O6 Pb1 Sr2 Zr1 in P2_1/c, no. 14 by r2SCAN's bands and phonons, by Fröhlich's formula → Fröhlich parameter max(αe, αh) 4.6